Computed values

GeSnSTe in R3m, No. 160, [11-20], [0001] shear strain component = +5.4%; HSE06; calculated energy band gap 0.51 eV
silver tetrathioarsenate (Ag₃AsS₄) in Pmn2₁, No. 31, [100], [010] shear strain component = +6.75%; PBEsol; calculated energy band gap 0.30 eV